Simulation summary

- orthorhombic ZrNbSi2 [Pmc21]: r²SCAN density of states within about 0.4 eV of the Fermi level 0.428 states/eV per atom
- trigonal Li2RhInO4 [P-3m1]: HSE calculated smallest direct gap 2.071 eV
- monoclinic Al8Se5S3 [Pm], +2.4% biaxial strain parallel to (001), zero out-of-plane strain: GLLB-SC hole mass (harmonic mean over directions) 0.598 m_e
- L10 NiFe: DFT-LDA density of states within about 0.2 eV of the Fermi level 0.683 states/eV per atom, mean Fermi velocity 4.267 10⁵ m/s, spin polarisation near the Fermi level -22.40 %, largest spin moment on one atom 2.442 μB, shear modulus (Hill average) 117.6 GPa, Young's modulus (Hill average) 304.3 GPa; vs measured: Fe0.5Ni0.5 (alloy, Fm-3m): ordered moment = 2.6 μB (for Fe, neutron diffraction and magnetometry)
- HfGe3O8 [Cmmm], -2.4% biaxial strain in the (001) plane: PET-MAD-S 1.6 (machine-learned potential) volume 9.8 Å³ per atom
- GaAl3O6 [R3]: PBE+D3 electron effective mass 0.37 electron masses
- trigonal Cd2ZnSTe2 [P3m1]: MACE-MPA-0+D3(BJ) (machine-learned potential) bulk modulus 41 GPa
- orthorhombic CoNiAl2 [Pmn21]: PET-OMat-S (machine-learned potential) volume 12.8 Å³ per atom
- tetragonal TiNb4Ru5 [P4/mmm]: r²SCAN lattice constant a 3.061 Å, lattice constant c 16.54 Å, density 9.908 g/cm³, mean distance to the nearest neighbour 2.714 Å, shortest distance from Ti to its first shell of neighbours 2.645 Å, longest distance from Ti to its first shell of neighbours 2.645 Å
- orthorhombic CaSrZr2O6 [Cmmm]: SevenNet-0+D3(BJ) (machine-learned potential) lowest optical phonon at the zone centre (negative if imaginary) -109.3 cm⁻¹
- 2H-SnS2 [P-3m1]: PBE+D3(BJ) density 4.497 g/cm³, mean distance to the nearest neighbour 2.582 Å, lattice constant a 3.667 Å, lattice constant c 5.797 Å, mean distance from the Sn site to its 6 nearest neighbours 2.582 Å; vs measured: density = 4.5 g/cm³ (hexagonal), a = 3.639, c = 5.868 Å (berndtite C6)
- tetragonal Hf2Si2PI [P4mm]: PET-OMAD-S (machine-learned potential) formation energy -0.70 eV per atom
- rhombohedral Al2PAs [R3m], +1.2% biaxial strain parallel to (0001): r²SCAN volume 22.1 Å³ per atom
- BaMnSb2 [I4/mmm], at 1.5 GPa: DFT-LDA magnetic moment 0.00 μB per atom
- monoclinic Ge4S2SeTe [Pm]: rev-vdW-DF2 formation energy -0.25 eV per atom
- orthorhombic CrW3C2N2 [Fmm2], +2.4% biaxial strain parallel to (001): SevenNet-0 (machine-learned potential) volume 10.3 Å³ per atom